Computed values

According to r2SCAN+U, CrHPO3·2H2O [P2_12_12_1] has a shear modulus of 17.2 GPa, an E-modulus of 46.1 GPa, a Poisson's ratio ν of 0.34, a D_calc of 2.40 g cm⁻³, a modulus of hydrostatic compression of 46.9 GPa and a universal anisotropy index (5G_V/GR + KV/KR − 6) of 0.84.
At the DFT (r2SCAN) level, LaNiPdSnSb [P4/nmm] shows a lanthanum 5d density of states at the Fermi energy per eV per lanthanum atom of 0.50, a lanthanum 4f density of states at the Fermi energy per eV per lanthanum atom of 0.091, a nickel 3d density of states at the Fermi energy per eV per nickel atom of 0.53, a palladium 4d density of states at the Fermi energy per eV per palladium atom of 0.17, a tin 5s density of states at the Fermi energy per eV per tin atom of 0.057 and a tin 5p density of states at the Fermi energy per eV per tin atom of 0.28.
According to DFT (r2SCAN), Au4GaSn [C2/m] has a density of states at the Fermi level with spin-orbit coupling of 0.30 per eV per atom.
At the DFT (r2SCAN) level, SrAu2S4 [I41/a] shows an in-plane (ab) hole effective mass of 2.5 mₑ and a hole effective mass along the c axis of 1.9 mₑ.
At the DFT (r2SCAN) level, lithium lanthanum tetraphosphate [C2/c] shows a shear modulus of 32.3 GPa, an E-modulus of 81.2 GPa, a Poisson's ratio ν of 0.26, a D_calc of 3.26 g cm⁻³, a modulus of hydrostatic compression of 53.6 GPa and a universal anisotropy index (5G_V/GR + KV/KR − 6) of 0.66.
According to r2SCAN+rVV10, Sc3Te2Se2 [C2/m] has an elastic stiffness C11 of 106 GPa, an elastic stiffness C12 of 37.8 GPa, an elastic stiffness C13 of 31.4 GPa, an elastic stiffness C22 of 118 GPa, an elastic stiffness C23 of 17.9 GPa and an elastic stiffness C33 of 114 GPa.
According to r2SCAN+rVV10, C16H10N4O4PbS2 [P2/c] has an oxygen 2p occupation number per atom of 4.7, a VBM-referenced center of mass of the occupied O 2p partial DOS of -3.85 eV, a nitrogen 2p occupation number per atom of 3.9, a VBM-referenced center of mass of the occupied N 2p partial DOS of -4.92 eV, a hydrogen 1s occupation number per atom of 0.6 and a VBM-referenced center of mass of the occupied H 1s partial DOS of -6.81 eV.
According to r2SCAN+rVV10, KLuPo2 [R-3m] has a valence-band separation Ev1 − Ev2 of 0.00 eV.